Computed values

When Li3PtH4 (P-3m1, no. 164) is calculated with r²SCAN, the formation energy is -0.43 eV per atom. When Li7Pt4Bi4 (P-43m, no. 215) is calculated with r²SCAN+rVV10, the formation energy is -0.53 eV per atom. When Ta3O7 (I-4m2, no. 119) is calculated with r²SCAN, the formation energy is -2.97 eV per atom. We ran PBE on ScZr3Cd4 (I4/mmm, no. 139) and found that its formation energy is -0.12 eV per atom. When CsPdTlAs2 (Pmma, no. 51) is calculated with r²SCAN, the formation energy is -0.38 eV per atom. We ran r²SCAN on CaAl2S4 (I-4, no. 82) and found that its formation energy is -1.59 eV per atom. We ran r²SCAN on BiPaO4 (R-3m, no. 166) and found that its formation energy is -2.85 eV per atom. We ran r²SCAN on CsBaLaF6 (I4mm, no. 107) and found that its formation energy is -3.98 eV per atom. When KIn(OH)4 (C2) is calculated with r²SCAN, the formation energy is -1.39 eV per atom. We ran r²SCAN+rVV10 on K2PdH4 (I4/mmm, no. 139) and found that its formation energy is -0.35 eV per atom. When Zr2WC2P (R3m) is calculated with r²SCAN, the formation energy is -0.63 eV per atom. When thiospinel CuZr2S4 is calculated with r²SCAN, the formation energy is -1.55 eV per atom. When CsK2Sb (Fm-3m, no. 225) is calculated with r²SCAN+rVV10, the formation energy is -0.59 eV per atom. When K3RhH4F10 (P1, no. 1) is calculated with r²SCAN+rVV10, the formation energy is -2.23 eV per atom. We ran r²SCAN on Ag5Te2Br (Pnma, no. 62) and found that its formation energy is -0.19 eV per atom. We ran r²SCAN on Y2Cu2Cd (Cmmm, no. 65) and found that its formation energy is -0.32 eV per atom. When TlPd2Se3 (P-3m1, no. 164) is calculated with r²SCAN+rVV10, the formation energy is -0.45 eV per atom. When PbSn2 (I4_1/amd, no. 141) is calculated with r²SCAN, the formation energy is 0.09 eV per atom. We ran r²SCAN on BaIn6Ge2 (P4/mmm, no. 123) and found that its formation energy is -0.18 eV per atom. When LuOsC (P4/mmm, no. 123) is calculated with r²SCAN+rVV10, the formation energy is -0.33 eV per atom. When Be6NbO7(BO3) (P2, no. 3) is calculated with r²SCAN, the formation energy is -2.86 eV per atom. When SrZnSbF (P4/nmm) is calculated with r²SCAN+rVV10, the formation energy is -2.00 eV per atom. We ran r²SCAN+rVV10 on Pb3GeTe4 (R3m, no. 160) and found that its formation energy is -0.35 eV per atom. We ran r²SCAN on LiSn (Imma, no. 74) and found that its formation energy is -0.31 eV per atom. As measured, LiSn (ζ) has a formation enthalpy of -70.2 kJ/mol. We ran r²SCAN on Cu2ZrS4 (P-3m1) and found that its formation energy is -0.91 eV per atom. When RbNaMg2F6 (I4mm) is calculated with PBEsol, the formation energy is -3.22 eV per atom. We ran r²SCAN+rVV10 on SrOsPH (P4/nmm, no. 129) and found that its formation energy is -0.77 eV per atom. We ran r²SCAN+rVV10 on LiGeSbTe3 (Cm, no. 8) and found that its formation energy is -0.34 eV per atom. We ran HSE06 on BaSrO2 (R-3m) and found that its formation energy is -2.64 eV per atom. When CaHf(H2PO2)6 (R-3, no. 148) is calculated with r²SCAN, the formation energy is -1.52 eV per atom. When SrHf3Sn5 (P6/mmm, no. 191) is calculated with r²SCAN, the formation energy is -0.32 eV per atom. When PbBiSe2 (R-3m, no. 166) is calculated with r²SCAN, the formation energy is -0.37 eV per atom.